According to PBE0, monoclinic Li2ZrO3 (space group C2/c) has a V/N of 10.1 Å³/atom.

At the DFT-LDA level, rhombohedral S (space group R-3) shows a theoretical bandgap energy of 1.67 eV. In the lab, S (Fddd) shows a band gap of 2.65 eV (direct).